Calculated properties

rev-vdW-DF2//r²SCAN+rVV10 gives the removal of one surface atom as NH3(g) on GaN(0001), with three F for every four top Ga atoms, after adsorbing 5.7 HF per nm² (1.05 nm² cell) (remark: not checked against measurements; a rebuilt layer, which a real surface needn't reach; an upper bound; the polar slab has an unscreened field) a minimum removal energy over the sites sampled, any ligands coming from the surface of 0.94 eV.
ωB97M-V/SMD//B3LYP-D4 predicts that the fourth transition state in the aqueous cleavage of the Si-N bond of Si(CH3)(NH2)2-NHSiH3 (a cluster model of SiCN) by H2F3⁻ (3 further explicit waters, etchant at 1 mol/L, associative path; at this point: H transfer) has a Wiberg bond order between the central Si and the leaving N of 0.50, a q_IAO(central Si) of 1.73 e and an IAO charge on the leaving N of -1.02 e.
harmonic transition-state theory on rev-vdW-DF2 gives the reaction CHCHC* → CHC* + CH* on Ni-terminated δ-Ni2Si(100) (axes b < a < c) precovered with 15.3 Si per nm² (lateral cell area: 1.05 nm²) (remark: this method missed its lab check on clean surfaces' barriers; the surface itself rearranges) a log10 of the forward rate constant in s⁻¹ at 200 °C of -7.4, a log10 of the forward rate constant in s⁻¹ at 300 °C of -3.7, a log10 of the forward rate constant in s⁻¹ at 400 °C of -1.2 and a log₁₀(k_−1/s⁻¹), reverse step, per site with θ = 1 for each reacting adsorbate, T = 300 °C of -5.8.
RPBE predicts that a 2-atom Nb cluster on the bare NiAl(110) surface (most stable structure located, not reacted with the substrate) (remark: the same calculation in r2SCAN+rVV10 missed its lab check) has an energy per atom to break the cluster up completely into isolated adatoms on the surface of 0.69 eV, an adatom detachment energy (one atom, final state an isolated adatom) of 1.38 eV, a formation energy per atom with respect to bulk metal of 1.77 eV and an E_bind per atom, free-atom reference (positive = stable) of 4.61 eV.
HSE06 on r²SCAN geometries gives an O atom (bonded to 2 In and 2 Zn; 2.87 Å from the defect) at interstitial H (charge +1; as a hydroxyl; nearest metals Zn at 2.4 Å, In at 2.8 Å, In at 2.8 Å, In at 2.9 Å and In at 3.2 Å) in amorphous In-Zn oxide (In:Zn = 2:1) (remark: such values missed their lab check; a learned potential made the glass; the sign means little, as η is near 1) a ¹⁷O C_Q of 1.88 MHz.
r²SCAN on r²SCAN+rVV10 geometries gives adsorbed atomic N on bare, distorted (100) surface of cubic TaN (coverage 0.65 × 10¹⁴ cm⁻²) (remark: the thin slab distorts; the surface is metastable, as it has a lower form; a bond of the surface opens) a work function after adsorption of 4.07 eV.
r2SCAN meta-GGA predicts that the (Al_Ga + Mg_Ga) complex in monoclinic Ga2O3 (ground-state configuration in each charge state) (remark: not checked against measurements) has a relaxation volume for q = -1, E_F at the VBM of -0.2 Å^3, a relaxation volume for q = -1, E_F at the CBM of -7.5 Å^3, a change in formation energy per unit tensile biaxial strain in the (001) plane for charge state -1 with the Fermi level at the valence band maximum of -3 meV/% and a dE^f/dε under [100] uniaxial tension, charge state -1, E_F = E_V of -5 meV/%.
LAK on r²SCAN geometries gives a Ga atom (bonded to 5 O; 3.52 Å from the defect) at an O vacancy holding one H (charge +1; as H on metal; the missing O was bonded to 2 Ga and 1 Zn; nearest metals Ga at 1.7 Å, Zn at 1.8 Å, Ga at 3.0 Å, Zn at 3.3 Å and Ga at 3.5 Å) in amorphous ternary oxide containing gallium and zinc in a mole ratio of 2 to 1 (remark: such values missed their lab check; a learned potential made the glass) a ⁷¹Ga NMR quadrupolar coupling parameter C_Q of 15.7 MHz.
HSE06 on r²SCAN geometries predicts that an In atom (bonded to 5 O; 3.88 Å from the defect) at interstitial H (charge +1; as a hydroxyl; nearest metals Zn at 2.3 Å, In at 2.6 Å, Ga at 2.8 Å, Zn at 2.9 Å and Ga at 2.9 Å) in amorphous In-Ga-Zn oxide (In:Ga:Zn = 1:3:2) (remark: such values missed their lab check, which had only other elements; a learned potential made the glass; includes a lasting rearrangement of the glass; the sign means little, as η is near 1) has an indium-115 quadrupolar coupling C_Q of -206 MHz.
rev-vdW-DF2 gives MoI2* → MoI* + I* on the Mo/Si-terminated (110) surface of tetragonal MoSi2 (remark: the saddle has no imaginary mode on a rigid slab) a Mo-I bond length in the transition state (breaking bond) of 3.81 angstrom, a Q_ads^TS (Bader, net) of -0.69 e and a ZPVE correction to the forward barrier height of -0.01 eV.
LAK on r²SCAN geometries gives an O atom (bonded to 3 Ga; 3.38 Å from the defect) at an O vacancy holding one H (charge -1; as H on metal; the missing O was bonded to 1 In and 2 Ga; nearest metals In at 1.8 Å, Ga at 1.8 Å, Ga at 2.4 Å, Ga at 3.2 Å and Ga at 3.3 Å) in non-crystalline In–Ga–Zn oxide with [In]:[Ga]:[Zn] = 1:4:1 (remark: such values missed their lab check; a learned potential made the glass; metals trap two of the electrons, and in HSE06 such forms are almost never as stable as charge +1; the sign means little, as η is near 1) a ¹⁷O C_Q of 3.88 MHz.
r²SCAN molecular dynamics gives a recoiling F atom in AlF3 (α-AlF3 structure, bonded to 2 Al, 176-atom cell at 0 K, kicked about 3° off [-1010], 78° from pointing at a bonded neighbour, on a line that passes 0.2 Å from the F atom 3.4 Å ahead, one trajectory after a recoil of 20.6 eV) an excess potential energy over the defect-free crystal at t = 29.85 fs of 10.52 eV, an excess potential energy over the defect-free crystal at t = 44.76 fs of 12.45 eV, an excess potential energy over the defect-free crystal at t = 67.89 fs of 13.99 eV, an excess potential energy over the defect-free crystal at t = 103.04 fs of 12.91 eV, an excess potential energy over the defect-free crystal at t = 152.35 fs of 12.24 eV and an excess potential energy over the defect-free crystal at t = 226.94 fs of 10.23 eV.
transition-state theory with Eckart tunneling on CCSD(T)//ωB97X-D3(BJ) (ωB97X-V for some structures) gives the gas-phase protolysis WH2(O)F2 + H2 → WH3(O)F + HF (remark: the same calculation in ωB97M-V missed its lab check on rates; its basis overbinds saddles with such heavy atoms, so the barrier is probably too low) a base-10 logarithm of the limiting high-pressure rate constant k_∞ in cm³ molecule⁻¹ s⁻¹ at 100 °C of -27.6, a base-10 logarithm of the limiting high-pressure rate constant k_∞ in cm³ molecule⁻¹ s⁻¹ at 200 °C of -24.3, a base-10 logarithm of the limiting high-pressure rate constant k_∞ in cm³ molecule⁻¹ s⁻¹ at 300 °C of -22.2 and a base-10 logarithm of the limiting high-pressure rate constant k_∞ in cm³ molecule⁻¹ s⁻¹ at 400 °C of -20.7.
HSE06 hybrid DFT gives a near-interfacial C atom occupying one Si site in a stack of SiO2 on the polar planes of 4H-SiC (C-face (000-1) 4H-SiC/a-SiO2 interface 2, site 5.2 Å into the SiO2, bonded to 4 O) (remark: one site in one model; not converged with the cell's size; this method missed its lab check) an effective correlation energy U (negative for negative-U behavior), charge state -1 of -2.85 eV.
r2SCAN meta-GGA predicts that an O atom (bonded to 2 In and 1 Ga; 3.93 Å from the defect) at interstitial H (charge -1; as a hydroxyl; nearest metals Zn at 2.3 Å, In at 2.5 Å, Zn at 2.5 Å, In at 2.7 Å and In at 3.0 Å) in non-crystalline In–Ga–Zn oxide with [In]:[Ga]:[Zn] = 3:1:1 (remark: not checked against measurements; a learned potential made the glass; metals trap two of the electrons, and in HSE06 such forms are almost never as stable as charge +1; without the cell's charged background, about 0.2 eV higher per unit of positive charge; with the core hole its sign may differ) has an initial-state O 1s binding energy relative to the average for oxygen in the defect-free film of -0.32 eV and an initial-state oxygen 1s core-electron binding energy minus that of the same atom without the defect of 0.02 eV.
ωB97M-V//ωB97X-D3(BJ) gives the reactant complex of the gas-phase oxidative addition Rh(C2H4)Cp + HBr → RhH(C2H4)CpBr (spin-zero state) (remark: not checked against measurements) an enthalpy change from the free reactants at 298 K of -56.3 kJ mol⁻¹.